{"formula": "ZrTiVSe6", "sg": "Cm", "xc": "r²SCAN", "remark": "doubtful: it includes the strain energy of another functional's geometry", "E_form [eV/atom]": -1.20}